First-principles data

With EV93, we obtain for SrGe2Br6 in C2/m a hole effective mass (harmonic mean over directions) of 1.318 mₑ.